Relaxed structures from a DFT study of interstitial Cr in B4C (Cm)

They can include metastable forms and reference structures, such as a clean host or a free molecule. Learned potentials proposed many of the starting structures, and made any amorphous part.

A periodic cell (B96C24Cr, charge +6, net moment 2 μB), relaxed in DD-RSH-CAM with forces of up to 0.12 eV/Å left:
121
Lattice="-4.8622 0 8.8409 -8.7521 -5.594 -0.0004 8.7521 -5.594 0.0004" pbc="T T T"
B 0.871 -9.743 0.505
B -3.512 -6.959 0.496
B 0.871 -7.047 0.504
B 5.195 -6.923 0.502
B -3.551 -4.264 0.499
B 0.912 -4.184 0.498
B 5.239 -4.226 0.5
B 0.913 -1.422 0.498
B -2.004 -9.289 1.312
B -2.004 -7.489 1.311
B -6.336 -6.468 1.311
B 2.374 -6.519 1.326
B -6.378 -4.679 1.322
B 2.416 -4.725 1.309
B -2.095 -3.716 1.293
B -2.101 -1.881 1.293
B -0.576 -10.255 1.423
B -4.949 -7.483 1.414
B 3.791 -7.492 1.437
B -0.576 -6.525 1.426
B -0.545 -4.755 1.423
B -4.958 -3.705 1.435
B 3.808 -3.709 1.412
B -0.556 -0.835 1.425
B -3.428 -6.966 2.245
B 5.322 -4.215 2.244
Cr -0.504 -2.792 2.216
B 0.951 -9.744 2.258
B -7.696 -6.985 2.29
B 0.945 -7.043 2.261
B 5.287 -6.952 2.279
B -3.456 -4.239 2.274
B 1.043 -4.214 2.286
B -2.554 -8.391 2.765
B -6.91 -5.56 2.794
B 1.841 -5.635 2.792
B -2.58 -2.797 2.828
B -4.342 -8.393 2.883
B 0.033 -5.633 2.921
B -8.725 -5.55 2.923
B -4.378 -2.808 2.918
C 1.079 -8.401 3.09
C -3.286 -5.605 3.071
C 5.449 -5.575 3.069
C 1.141 -2.811 3.128
B -0.282 -8.354 3.54
B -4.636 -5.622 3.543
B 4.1 -5.596 3.538
C -1.627 -8.377 4.056
C -5.973 -5.596 4.072
C 2.765 -5.614 4.08
C -1.462 -2.785 4.073
B -2.454 -11.154 4.378
B -6.692 -8.395 4.384
C -5.021 -8.393 4.383
C -9.478 -5.562 4.367
B -2.443 -5.591 4.385
C -0.712 -5.598 4.372
B -6.811 -2.828 4.392
C -5.089 -2.821 4.391
B 0.14 -2.833 4.439
B -1.58 -9.722 4.919
B -1.546 -7.039 4.917
B 2.802 -6.955 4.923
B -5.903 -6.933 4.921
B -5.924 -4.257 4.935
B 2.837 -4.265 4.924
B -1.571 -4.165 4.912
B -1.596 -1.41 4.89
B -4.443 -9.308 5.749
B -4.417 -7.508 5.745
B -8.824 -6.451 5.692
B -0.042 -6.459 5.747
B -8.846 -4.661 5.73
B -0.093 -4.692 5.706
B -4.426 -1.965 5.749
B -3.007 -10.265 5.84
B -7.394 -7.496 5.792
B 1.363 -7.529 5.848
B -2.987 -4.688 5.846
B -4.46 -3.721 5.764
B 1.368 -3.687 5.796
B -3.024 -0.862 5.829
B -3.009 -6.489 5.851
B -7.345 -3.71 5.863
B -1.495 -9.74 6.676
B -5.861 -6.961 6.69
B -1.465 -7.016 6.693
B 2.897 -6.964 6.715
B -5.871 -4.243 6.7
B -1.497 -4.158 6.68
B 2.881 -4.237 6.682
B -1.499 -1.419 6.683
B -5.02 -8.403 7.208
B -9.374 -5.582 7.206
B -0.601 -5.571 7.203
B -4.994 -2.819 7.234
B -6.812 -8.395 7.314
B -11.171 -5.578 7.315
B -2.397 -5.586 7.322
B -6.789 -2.815 7.333
C -1.369 -8.375 7.505
C -5.741 -5.608 7.515
C 3.02 -5.602 7.503
C -1.34 -2.778 7.48
B -2.726 -8.383 7.97
B -7.093 -5.621 7.989
B 1.674 -5.581 7.996
B -2.686 -2.793 7.989
C -4.07 -8.395 8.481
C -8.441 -5.602 8.479
C 0.328 -5.579 8.488
C -4.037 -2.805 8.513
B -4.848 -11.175 8.81
C -7.517 -8.388 8.792
B -0.509 -8.391 8.818
C -11.879 -5.579 8.8
B -4.845 -5.614 8.809
C -3.118 -5.604 8.801
C -7.562 -2.801 8.777
B -0.494 -2.794 8.815

A periodic cell (B96C24Cr, charge +6, net moment 2 μB), relaxed in DD-RSH-CAM with forces of up to 0.19 eV/Å left:
121
Lattice="-4.8622 0 8.8409 -8.7521 -5.594 -0.0004 8.7521 -5.594 0.0004" pbc="T T T"
B -4.379 -2.796 0.008
B 0.781 -4.23 0.448
B 0.862 -9.725 0.518
B 0.866 -7.057 0.513
B 5.242 -6.955 0.534
B -3.443 -6.936 0.519
B 5.311 -4.251 0.52
B -3.512 -4.232 0.531
B 0.786 -1.361 0.452
Cr 2.123 -2.794 1.188
B -1.975 -7.498 1.349
B -6.375 -6.358 1.317
B 2.379 -4.829 1.31
B -2.008 -3.694 1.341
B -2.01 -1.896 1.343
B -0.575 -10.258 1.444
B -1.975 -9.283 1.352
B 3.814 -7.488 1.447
B 2.374 -6.554 1.357
B -0.572 -6.524 1.442
B -0.617 -4.711 1.427
B -6.38 -4.633 1.358
B -4.938 -3.699 1.446
B -0.614 -0.881 1.432
B -4.82 -7.446 1.458
B 3.936 -3.738 1.46
B -3.382 -9.834 2.304
B 0.931 -9.74 2.288
B 0.935 -7.038 2.282
B 5.328 -6.967 2.287
B -7.869 -6.95 2.286
B -3.384 -6.945 2.305
B -3.423 -4.217 2.285
B 0.879 -4.233 2.284
B -2.512 -8.389 2.81
B -6.944 -5.554 2.813
B 1.809 -5.629 2.809
B -2.547 -2.797 2.799
B -8.761 -5.556 2.927
B -0.007 -5.63 2.922
B -4.35 -2.796 2.925
B -4.291 -8.39 2.971
C 1.158 -2.794 3.022
C 1.068 -8.388 3.107
C -3.286 -5.58 3.112
C 5.464 -5.602 3.113
B -0.259 -2.794 3.427
B -0.273 -8.39 3.603
B -4.636 -5.557 3.585
B 4.113 -5.631 3.584
C -1.614 -8.39 4.115
C -5.99 -5.59 4.077
C 2.759 -5.6 4.076
C -1.554 -2.797 4.068
B -6.778 -8.39 4.403
C -5.06 -8.391 4.4
B 1.94 -8.392 4.41
C -9.467 -5.596 4.407
B -2.426 -5.576 4.417
C -0.71 -5.588 4.405
C -5.091 -2.796 4.397
B -2.429 -0.019 4.419
B -1.573 -7.034 4.946
B -5.929 -6.939 4.93
B 2.794 -6.949 4.937
B -5.953 -4.24 4.934
B 2.828 -4.248 4.926
B -1.542 -4.141 4.934
B -1.543 -1.452 4.935
B -1.579 -9.748 4.952
B -4.426 -9.281 5.762
B -7.369 -7.489 5.842
B -4.427 -7.503 5.759
B -8.812 -6.497 5.772
B -0.052 -6.473 5.773
B -8.81 -4.713 5.775
B -0.056 -4.694 5.769
B -4.453 -3.697 5.764
B 1.382 -3.697 5.844
B -4.455 -1.902 5.762
B -3.006 -10.304 5.871
B 1.359 -7.494 5.863
B -3.001 -6.481 5.87
B -2.998 -4.664 5.871
B -7.391 -3.7 5.862
B -3.001 -0.929 5.874
B -1.49 -9.755 6.72
B -5.859 -6.962 6.694
B -1.479 -7.028 6.718
B 2.87 -6.954 6.709
B -5.881 -4.236 6.704
B -1.491 -4.167 6.722
B 2.897 -4.228 6.693
B -1.493 -1.425 6.721
B -4.985 -8.39 7.221
B -9.377 -5.595 7.249
B -0.623 -5.591 7.249
B -5.052 -2.799 7.22
B -6.766 -8.392 7.331
B -11.166 -5.579 7.348
B -2.411 -5.608 7.345
B -6.819 -2.8 7.35
C -1.333 -8.388 7.518
C -5.738 -5.603 7.502
C 3.013 -5.585 7.505
B -2.738 -2.785 7.635
C -1.31 -2.797 7.566
B -2.69 -8.395 7.98
B -7.09 -5.57 7.979
B 1.662 -5.611 7.983
C -4.035 -8.393 8.497
C -8.421 -5.587 8.516
C 0.329 -5.598 8.516
C -4.008 -2.793 8.459
B -4.914 -11.13 8.83
B -9.161 -8.391 8.832
C -7.469 -8.388 8.822
B -4.911 -5.652 8.824
C -3.154 -5.641 8.799
C -11.908 -5.542 8.804
C -7.52 -2.794 8.828

A periodic cell (B96C24Cr, charge +5, net moment 1 μB), relaxed in DD-RSH-CAM with forces of up to 0.16 eV/Å left:
121
Lattice="-4.8622 0 8.8409 -8.7521 -5.594 -0.0004 8.7521 -5.594 0.0004" pbc="T T T"
B 0.87 -9.744 0.506
B -3.509 -6.962 0.501
B 0.873 -7.042 0.503
B 5.195 -6.922 0.501
B -3.552 -4.264 0.498
B 0.91 -4.18 0.497
B 5.246 -4.227 0.501
B 0.911 -1.42 0.5
B -2.002 -9.29 1.32
B -2.002 -7.496 1.316
B -6.336 -6.471 1.313
B 2.374 -6.51 1.323
B -6.377 -4.683 1.322
B 2.415 -4.72 1.311
B -2.099 -3.716 1.292
B -2.102 -1.878 1.292
B -0.574 -10.258 1.426
B -4.943 -7.484 1.414
B 3.789 -7.488 1.434
B -0.575 -6.525 1.424
B -0.544 -4.753 1.423
B -4.962 -3.701 1.434
B 3.81 -3.705 1.416
B -0.55 -0.841 1.427
B -3.428 -6.971 2.247
B 5.325 -4.217 2.246
Cr -0.514 -2.792 2.229
B 0.951 -9.745 2.262
B -7.704 -6.981 2.29
B 0.95 -7.041 2.258
B 5.289 -6.951 2.276
B -3.46 -4.237 2.273
B 1.034 -4.215 2.287
B -2.551 -8.391 2.767
B -6.909 -5.561 2.793
B 1.84 -5.63 2.792
B -2.591 -2.797 2.832
B -4.335 -8.392 2.885
B -8.72 -5.556 2.924
B 0.032 -5.639 2.92
B -4.383 -2.799 2.915
C 1.076 -8.392 3.086
C -3.294 -5.604 3.07
C 5.455 -5.584 3.073
C 1.134 -2.806 3.141
B -4.638 -5.609 3.546
B 4.109 -5.579 3.546
B -0.276 -8.389 3.555
C -1.618 -8.39 4.059
C -5.974 -5.586 4.074
C 2.772 -5.601 4.073
C -1.48 -2.797 4.073
B -6.69 -8.39 4.388
C -5.017 -8.387 4.387
B 1.939 -8.394 4.397
C -9.468 -5.57 4.375
B -2.446 -5.61 4.386
C -0.714 -5.616 4.372
B 6.305 -5.58 4.387
C -5.094 -2.798 4.388
B 0.123 -2.828 4.472
B -1.568 -9.735 4.923
B -1.56 -7.044 4.92
B -5.91 -6.929 4.926
B 2.818 -6.945 4.932
B 2.841 -4.257 4.924
B -5.931 -4.243 4.931
B -1.581 -4.177 4.908
B -1.576 -1.419 4.906
B -4.432 -9.295 5.749
B -8.839 -6.482 5.706
B -0.058 -6.485 5.735
B -8.819 -4.701 5.735
B -0.094 -4.702 5.696
B -3.007 -10.281 5.839
B -7.385 -7.495 5.797
B -4.427 -7.492 5.75
B 1.384 -7.501 5.847
B -3.005 -6.5 5.839
B -3.004 -4.705 5.835
B -4.445 -3.682 5.756
B 1.369 -3.682 5.797
B -4.448 -1.927 5.751
B -3.001 -0.883 5.839
B -7.361 -3.682 5.85
B -1.484 -9.754 6.679
B -5.864 -6.957 6.686
B -1.473 -7.023 6.676
B 2.887 -6.957 6.697
B -5.865 -4.23 6.695
B -1.504 -4.165 6.676
B 2.886 -4.231 6.683
B -1.501 -1.428 6.676
B -5.018 -8.392 7.206
B -9.362 -5.602 7.199
B -0.606 -5.58 7.195
B -4.994 -2.798 7.224
B -6.811 -8.39 7.314
B -11.16 -5.593 7.313
B -2.405 -5.595 7.31
B -6.79 -2.797 7.324
C -1.368 -8.386 7.501
C -5.738 -5.595 7.507
C 3.017 -5.592 7.508
C -1.355 -2.796 7.486
B -2.723 -8.39 7.967
B -7.086 -5.609 7.982
B 1.668 -5.578 7.984
B -2.696 -2.798 7.987
C -4.066 -8.394 8.481
C -8.43 -5.606 8.481
C 0.324 -5.581 8.482
C -4.044 -2.799 8.512
B -4.849 -11.175 8.809
C -7.521 -8.389 8.793
B -0.51 -8.391 8.817
C -11.874 -5.585 8.8
B -4.848 -5.611 8.808
C -3.119 -5.603 8.797
C -7.562 -2.796 8.773
B -0.493 -2.799 8.816

A periodic cell (B96C24Cr, charge +2), relaxed in DD-RSH-CAM with forces of up to 0.11 eV/Å left:
121
Lattice="-4.8622 0 8.8409 -8.7521 -5.594 -0.0004 8.7521 -5.594 0.0004" pbc="T T T"
B 0.871 -9.736 0.506
B 0.876 -7.045 0.504
B 5.248 -6.957 0.521
B -3.439 -6.935 0.505
B 5.316 -4.253 0.503
B -3.501 -4.231 0.52
B 0.808 -4.203 0.474
B 0.81 -1.39 0.475
B -1.966 -9.283 1.334
B -1.966 -7.5 1.332
B -6.368 -6.378 1.308
B 2.385 -4.808 1.307
B -6.377 -4.651 1.347
B -2.004 -3.699 1.339
Cr 2.145 -2.798 1.343
B -2.004 -1.897 1.337
B -0.566 -10.255 1.424
B 3.816 -7.489 1.431
B -4.806 -7.447 1.427
B -0.564 -6.526 1.424
B 2.378 -6.537 1.35
B -0.605 -4.714 1.42
B -4.936 -3.698 1.433
B 3.948 -3.738 1.428
B -0.604 -0.878 1.422
B 0.94 -9.744 2.275
B 0.942 -7.036 2.273
B 5.325 -6.969 2.274
B -3.374 -6.943 2.274
B -3.425 -4.218 2.272
B 0.877 -4.22 2.292
B 5.379 -4.244 2.273
B 0.878 -1.372 2.292
B -2.524 -8.39 2.791
B -6.937 -5.556 2.799
B 1.816 -5.628 2.799
B -2.549 -2.796 2.79
B -4.308 -8.392 2.92
B -8.748 -5.564 2.908
B 0.002 -5.624 2.906
B -4.346 -2.797 2.911
C 1.082 -8.389 3.103
C -3.281 -5.587 3.099
C 5.468 -5.599 3.101
C 1.101 -2.796 3.084
B -0.271 -2.798 3.524
B -0.258 -8.389 3.594
B -4.626 -5.57 3.585
B 4.124 -5.618 3.588
C -1.602 -8.391 4.084
C -5.978 -5.587 4.068
C 2.771 -5.599 4.07
C -1.589 -2.796 4.077
B -6.793 -8.391 4.428
C -5.064 -8.389 4.388
B -11.171 -5.599 4.419
C -9.452 -5.586 4.396
B -2.418 -5.592 4.418
C -0.698 -5.599 4.396
B -6.794 -2.798 4.415
C -5.07 -2.796 4.395
B -1.556 -9.75 4.944
B -1.552 -7.032 4.942
B 2.821 -6.956 4.941
B -5.928 -6.947 4.932
B -5.926 -4.232 4.94
B -1.547 -4.158 4.938
B 2.828 -4.239 4.93
B -1.543 -1.436 4.937
B -4.418 -9.293 5.75
B -4.419 -7.491 5.748
B -2.997 -10.279 5.845
B -7.374 -7.48 5.841
B 1.379 -7.483 5.848
B -8.794 -6.49 5.756
B -2.995 -6.504 5.845
B -0.046 -6.498 5.763
B -8.799 -4.693 5.76
B -2.995 -4.683 5.847
B -0.042 -4.7 5.755
B -7.372 -3.705 5.848
B -4.422 -3.699 5.757
B 1.38 -3.707 5.843
B -4.424 -1.896 5.755
B -2.995 -0.911 5.849
B -1.48 -9.76 6.689
B -5.854 -6.969 6.676
B -1.478 -7.022 6.687
B 2.894 -6.962 6.688
B -5.856 -4.224 6.686
B -1.477 -4.177 6.687
B 2.9 -4.219 6.674
B -1.474 -1.418 6.685
B -4.977 -8.391 7.193
B -9.361 -5.589 7.209
B -0.609 -5.597 7.21
B -4.997 -2.795 7.197
B -6.764 -8.392 7.309
B -11.158 -5.583 7.316
B -2.407 -5.607 7.315
B -6.786 -2.797 7.327
C -1.342 -8.391 7.512
C -5.726 -5.602 7.498
C 3.025 -5.585 7.499
C -1.315 -2.797 7.511
B -2.708 -2.792 7.817
B -2.693 -8.391 7.964
B -7.077 -5.574 7.956
B 1.675 -5.612 7.956
C -4.032 -8.391 8.482
C -8.406 -5.582 8.491
C 0.346 -5.604 8.491
C -4.012 -2.795 8.483
B -4.896 -11.152 8.83
B -9.175 -8.392 8.817
C -7.469 -8.389 8.8
C -11.897 -5.556 8.795
B -4.893 -5.631 8.827
C -3.145 -5.63 8.794
B -9.234 -2.799 8.833
C -7.507 -2.796 8.816

A periodic cell (B96C24Cr, charge +2, net moment 2 μB), relaxed in DD-RSH-CAM:
121
Lattice="-4.8622 0 8.8409 -8.7521 -5.594 -0.0004 8.7521 -5.594 0.0004" pbc="T T T"
B 0.862 -9.733 0.516
B 0.867 -7.047 0.512
B 5.245 -6.955 0.528
B -3.458 -6.939 0.517
B -3.504 -4.232 0.526
B 0.815 -4.209 0.453
B 5.298 -4.247 0.514
B 0.82 -1.385 0.455
B -1.977 -9.282 1.344
B -1.977 -7.5 1.343
B -6.368 -6.369 1.327
B 2.386 -4.819 1.321
B -2.006 -3.697 1.346
Cr 2.082 -2.799 1.343
B -2.006 -1.897 1.345
B -0.573 -10.254 1.431
B 3.811 -7.489 1.436
B -4.831 -7.445 1.447
B -0.572 -6.527 1.431
B 2.372 -6.54 1.358
B -0.605 -4.71 1.424
B -6.381 -4.648 1.354
B -4.941 -3.696 1.437
B 3.924 -3.74 1.448
B -0.603 -0.882 1.428
B 0.931 -9.743 2.284
B -7.875 -6.955 2.319
B -3.388 -6.952 2.291
B 0.932 -7.037 2.28
B 5.32 -6.967 2.28
B -3.431 -4.218 2.278
B 0.873 -4.228 2.319
B 5.366 -4.234 2.289
B -2.525 -8.39 2.804
B -6.944 -5.551 2.81
B 1.809 -5.632 2.808
B -2.557 -2.795 2.797
B -4.3 -8.391 2.939
B -8.759 -5.564 2.915
B -0.008 -5.624 2.913
B -4.353 -2.797 2.913
C 1.072 -8.389 3.108
C -3.292 -5.587 3.107
C 5.459 -5.598 3.108
C 1.088 -2.794 3.123
B -0.263 -8.39 3.604
B -4.636 -5.571 3.593
B 4.115 -5.614 3.593
B -0.274 -2.799 3.572
C -1.605 -8.39 4.098
C -5.988 -5.587 4.078
C 2.763 -5.596 4.077
C -1.606 -2.796 4.086
B -6.792 -8.39 4.446
C -5.066 -8.388 4.402
C -9.462 -5.583 4.404
B -2.428 -5.592 4.426
C -0.709 -5.599 4.404
B -6.804 -2.798 4.418
C -5.08 -2.794 4.395
B -2.429 -0.003 4.427
B 2.81 -6.954 4.944
B -5.934 -6.945 4.946
B -5.938 -4.231 4.943
B -1.558 -4.159 4.947
B 2.823 -4.239 4.942
B -1.554 -1.434 4.946
B -1.566 -9.75 4.955
B -1.561 -7.031 4.952
B -4.425 -9.293 5.762
B -4.427 -7.489 5.761
B -8.802 -6.491 5.765
B -0.055 -6.494 5.771
B -8.808 -4.693 5.768
B -0.051 -4.696 5.764
B -4.436 -3.697 5.755
B -4.437 -1.895 5.753
B -3.006 -10.279 5.856
B -7.379 -7.481 5.856
B 1.369 -7.481 5.851
B -3.004 -6.503 5.856
B -3.007 -4.68 5.855
B -7.382 -3.705 5.852
B 1.375 -3.706 5.856
B -3.005 -0.912 5.858
B -1.488 -9.76 6.698
B -5.863 -6.968 6.69
B -1.485 -7.021 6.696
B 2.882 -6.961 6.688
B -5.868 -4.224 6.687
B -1.487 -4.175 6.696
B 2.893 -4.219 6.687
B -1.484 -1.417 6.695
B -4.985 -8.39 7.205
B -9.369 -5.59 7.219
B -0.617 -5.595 7.22
B -5.011 -2.794 7.183
B -6.771 -8.392 7.324
B -11.165 -5.581 7.326
B -2.414 -5.61 7.325
B -6.796 -2.797 7.328
C -1.349 -8.39 7.52
C -5.735 -5.598 7.505
C 3.018 -5.588 7.507
C -1.318 -2.795 7.527
B -2.72 -2.807 7.769
B -2.699 -8.392 7.973
B -7.085 -5.577 7.966
B 1.668 -5.608 7.967
C -4.027 -2.798 8.443
C -4.039 -8.391 8.491
C -8.414 -5.586 8.501
C 0.338 -5.6 8.501
B -4.903 -11.152 8.838
B -9.183 -8.391 8.828
C -7.478 -8.388 8.815
B -4.902 -5.632 8.835
C -3.15 -5.638 8.802
C -11.9 -5.548 8.804
B -9.237 -2.798 8.839
C -7.511 -2.795 8.821

A periodic cell (B96C24Cr, charge +2, net moment 4 μB), relaxed in DD-RSH-CAM with forces of up to 0.13 eV/Å left:
121
Lattice="-4.8622 0 8.8409 -8.7521 -5.594 -0.0004 8.7521 -5.594 0.0004" pbc="T T T"
B -4.373 -2.797 0.001
B 0.862 -9.725 0.516
B 0.863 -7.056 0.515
B 5.246 -6.953 0.529
B -3.452 -6.943 0.509
B -3.504 -4.233 0.527
B 0.808 -4.228 0.473
B 5.301 -4.245 0.511
B 0.812 -1.366 0.473
B -1.977 -9.28 1.346
B -1.976 -7.504 1.343
B -6.333 -6.341 1.333
B 2.416 -4.848 1.328
B -2.003 -3.699 1.344
Cr 2.116 -2.796 1.337
B -2.003 -1.896 1.342
B -0.575 -10.249 1.431
B 3.815 -7.493 1.44
B -4.835 -7.376 1.435
B 2.367 -6.562 1.361
B -0.575 -6.53 1.433
B -0.602 -4.717 1.428
B -6.385 -4.629 1.358
B 3.917 -3.806 1.438
B -4.938 -3.691 1.441
B -0.602 -0.874 1.43
B 0.926 -9.733 2.281
B -3.386 -6.953 2.285
B 0.926 -7.046 2.279
B 5.325 -6.965 2.281
B -7.88 -6.939 2.309
B -3.427 -4.221 2.279
B 0.871 -4.245 2.308
B 5.366 -4.233 2.286
B -2.532 -8.389 2.801
B 1.801 -5.639 2.813
B -6.951 -5.545 2.814
B -2.551 -2.796 2.796
B -4.32 -8.389 2.92
B -8.755 -5.55 2.922
B -0.002 -5.635 2.922
B -4.347 -2.796 2.917
C 1.065 -8.39 3.116
C -3.289 -5.591 3.109
C 5.461 -5.595 3.111
C 1.088 -2.795 3.099
B -0.28 -2.797 3.546
B -0.271 -8.391 3.614
B -4.638 -5.577 3.583
B 4.112 -5.609 3.584
C -1.615 -8.39 4.101
C -5.988 -5.584 4.077
C 2.762 -5.601 4.077
C -1.602 -2.795 4.087
B -6.799 -8.391 4.435
C -5.069 -8.391 4.395
C -9.464 -5.583 4.407
B -2.43 -5.59 4.429
C -0.712 -5.602 4.406
B -6.807 -2.797 4.425
C -5.082 -2.795 4.396
B -2.43 -0.005 4.429
B 2.812 -6.955 4.947
B -5.935 -6.947 4.937
B -5.938 -4.23 4.945
B -1.555 -4.158 4.949
B 2.819 -4.24 4.938
B -1.553 -1.435 4.949
B -1.568 -9.75 4.955
B -1.566 -7.031 4.954
B -4.428 -9.294 5.759
B -7.382 -7.479 5.847
B -4.427 -7.491 5.756
B -8.804 -6.49 5.765
B -0.056 -6.497 5.771
B -8.808 -4.693 5.769
B -0.051 -4.7 5.763
B -4.435 -3.699 5.756
B -4.434 -1.897 5.755
B -3.006 -10.279 5.857
B 1.37 -7.48 5.859
B -3.006 -6.5 5.859
B -3.005 -4.678 5.859
B -7.382 -3.704 5.859
B 1.37 -3.706 5.851
B -3.005 -0.913 5.861
B -1.487 -9.759 6.7
B -5.864 -6.969 6.681
B -1.487 -7.021 6.699
B 2.888 -6.96 6.693
B -5.865 -4.226 6.69
B -1.484 -4.175 6.697
B 2.888 -4.217 6.681
B -1.483 -1.417 6.697
B -4.99 -8.39 7.199
B -9.367 -5.589 7.221
B -0.615 -5.596 7.221
B -5.006 -2.797 7.191
B -6.777 -8.389 7.318
B -11.164 -5.579 7.329
B -2.412 -5.607 7.329
B -6.791 -2.797 7.334
C -1.35 -8.39 7.525
C -5.731 -5.604 7.504
C 3.021 -5.583 7.505
C -1.318 -2.795 7.52
B -2.717 -2.799 7.782
B -2.703 -8.391 7.972
B -7.081 -5.577 7.963
B 1.671 -5.608 7.963
C -4.045 -8.391 8.485
C -8.409 -5.583 8.499
C 0.343 -5.602 8.499
C -4.024 -2.795 8.465
B -4.893 -11.142 8.83
B -9.203 -8.392 8.837
C -7.484 -8.39 8.812
C -11.905 -5.551 8.805
B -4.893 -5.641 8.828
C -3.156 -5.636 8.803
C -7.512 -2.795 8.822

A periodic cell (B96C24Cr, net moment 2 μB), relaxed in DD-RSH-CAM with forces of up to 0.10 eV/Å left:
121
Lattice="-4.8622 0 8.8409 -8.7521 -5.594 -0.0004 8.7521 -5.594 0.0004" pbc="T T T"
B -4.374 -8.381 0.007
B 0.011 -5.598 0.005
B 0.875 -9.749 0.519
B 0.88 -7.031 0.527
B -3.508 -6.942 0.535
B 5.279 -6.939 0.461
B -3.509 -4.226 0.483
B 0.881 -4.153 0.529
B 5.261 -4.221 0.521
B 0.881 -1.424 0.538
B -1.996 -9.278 1.345
B 3.812 -7.429 1.316
B 2.38 -6.479 1.333
B -6.373 -4.691 1.335
B 2.385 -4.687 1.347
B -1.988 -3.688 1.303
B -1.987 -1.876 1.3
B -0.574 -10.272 1.417
B -4.947 -7.472 1.441
B -1.999 -7.478 1.352
B -6.369 -6.486 1.356
B -0.563 -6.497 1.438
B -0.563 -4.681 1.426
B -4.95 -3.688 1.368
B 3.811 -3.697 1.432
B -0.567 -0.895 1.42
B 5.337 -6.924 2.197
B -3.415 -4.218 2.197
B 0.94 -9.762 2.266
B 0.955 -7.017 2.275
B -3.435 -6.941 2.291
B 0.948 -4.166 2.275
B 5.32 -4.204 2.272
B 0.941 -1.414 2.276
B -2.538 -2.758 2.717
B -4.491 -2.633 2.744
B -2.561 -8.376 2.794
B -6.942 -5.591 2.802
B 1.827 -5.587 2.793
B -4.358 -8.374 2.91
B -8.736 -5.589 2.893
B 0.032 -5.594 2.906
C 1.05 -8.389 3.089
C -3.329 -5.57 3.113
C 5.441 -5.591 3.077
C 1.078 -2.792 3.102
B -0.289 -8.411 3.561
B 4.097 -5.585 3.574
B -0.27 -2.805 3.56
B -4.667 -5.356 3.726
C -1.618 -8.407 4.086
C -6.05 -5.619 4.099
C 2.759 -5.555 4.088
C -1.612 -2.795 4.074
C -5.196 -2.584 4.158
Cr -3.65 -3.754 4.34
B -6.805 -8.386 4.426
C -5.076 -8.38 4.4
B 1.933 -8.398 4.403
C -9.455 -5.599 4.385
B -2.391 -5.637 4.432
C -0.686 -5.601 4.403
B -2.441 -0.016 4.404
B -1.568 -9.772 4.935
B -5.941 -6.952 4.944
B 2.8 -6.932 4.91
B 2.821 -4.214 4.945
B -1.544 -1.43 4.936
B -1.532 -7.064 4.954
B -5.9 -4.272 4.967
B -1.512 -4.18 4.985
B -8.801 -4.704 5.748
B -4.402 -2.009 5.71
B -3.011 -10.298 5.842
B -4.425 -9.291 5.762
B -4.424 -7.496 5.764
B 1.395 -7.484 5.843
B -8.798 -6.503 5.762
B -0.023 -6.509 5.767
B -0.015 -4.71 5.778
B -7.367 -3.711 5.838
B -3.009 -0.936 5.84
B -7.374 -7.491 5.863
B -2.961 -6.553 5.871
B 1.39 -3.707 5.862
B -2.936 -4.789 6.034
B -4.399 -3.878 6.094
B -1.49 -9.786 6.675
B -5.86 -6.979 6.699
B -1.446 -7.048 6.696
B -1.423 -4.197 6.731
B 2.906 -4.225 6.691
B -5.811 -1.392 6.659
B -1.487 -1.439 6.684
B -5.916 -4.243 6.755
B -4.979 -8.394 7.214
B -9.371 -5.605 7.2
B -0.558 -5.616 7.218
B -6.778 -8.4 7.336
B -11.167 -5.608 7.319
B -6.783 -2.792 7.319
B -5.004 -2.821 7.271
B -2.345 -5.644 7.384
C -1.343 -8.418 7.488
C 3.069 -5.614 7.487
C -1.356 -2.81 7.524
C -5.745 -5.634 7.557
B -2.685 -8.404 7.982
B -7.09 -5.619 8.004
B 1.725 -5.59 7.956
B -2.707 -2.795 8
C -4.024 -8.386 8.499
C -8.436 -5.594 8.491
C 0.393 -5.57 8.483
C -4.039 -2.777 8.536
C -7.506 -8.381 8.824
B -0.469 -8.384 8.786
B -13.602 -5.593 8.828
C -11.881 -5.594 8.817
C -3.12 -5.595 8.831
C -7.502 -2.781 8.782
